## IrSrAs (P2<sub>1</sub>3, #198)
r2SCAN results
density: 8.42 g/cm³
energy above competing phases: -28 meV/atom
cohesive energy: 4.83 eV/atom
states at Fermi level: 0.21 per eV per atom

## Hf<sub>2</sub>ScHgN<sub>2</sub> (P6<sub>3</sub>/mmc, #194)
r2SCAN results
density: 11.76 g/cm³
energy above competing phases: 37 meV/atom
cohesive energy: 5.90 eV/atom
states at Fermi level: 0.32 per eV per atom

## Rb<sub>5</sub>C<sub>6</sub> (C222<sub>1</sub>, #20)
r2SCAN+rVV10 results
density: 1.99 g/cm³
energy above competing phases: 38 meV/atom
cohesive energy: 4.58 eV/atom
states at Fermi level: 0.50 per eV per atom

## Sn<sub>2</sub>Cs<sub>2</sub>S<sub>3</sub> (P6<sub>3</sub>/mmc, #194)
r2SCAN+rVV10 results
density: 3.79 g/cm³
energy above competing phases: 58 meV/atom
cohesive energy: 3.47 eV/atom

## TiSi<sub>2</sub>O<sub>6</sub> (Pbca, #61)
r2SCAN results
density: 3.19 g/cm³
cohesive energy: 6.55 eV/atom

## IrNi<sub>2</sub> (Immm, #71)
r2SCAN results
density: 14.28 g/cm³
energy above competing phases: 33 meV/atom
cohesive energy: 5.46 eV/atom
states at Fermi level: 0.84 per eV per atom

## ScB<sub>2</sub>C<sub>2</sub> (Pbam, #55)
r2SCAN results
density: 3.26 g/cm³
energy above competing phases: 4 meV/atom
cohesive energy: 6.87 eV/atom
states at Fermi level: 0.18 per eV per atom
measured: density = 3.35 g/cm³ (from unit cell)

## NiFe<sub>2</sub>K (Cmcm, #63)
r2SCAN results
density: 3.57 g/cm³
cohesive energy: 3.03 eV/atom
states at Fermi level: 0.626 per eV per atom

## Ru<sub>15</sub>Ti<sub>16</sub>Sb (Fm-3m, #225)
PBEsol results
density: 8.68 g/cm³
energy above competing phases: 54 meV/atom
states at Fermi level: 0.39 per eV per atom

## WTi<sub>7</sub>C<sub>8</sub> (P4<sub>3</sub>32, #212)
r2SCAN results
density: 6.31 g/cm³
energy above competing phases: -3 meV/atom
cohesive energy: 7.26 eV/atom
states at Fermi level: 0.24 per eV per atom

## NdCu16Zn7AlGe7S32 (Cm)
B3LYP results
density: 4.08 g/cm³
energy above competing phases: 30 meV/atom

## TmFe₂Si₂ (I4/mmm)
r2SCAN results
density: 7.38 g/cm³
energy above competing phases: -44 meV/atom
states at Fermi level: 0.29 per eV per atom